[r2SCAN meta-GGA] SmPuN₂Br (P2₁/m, monoclinic): Pu-site m_spin magnitude (incl. SOC, excl. 4f moments) = 3.32 Bohr magnetons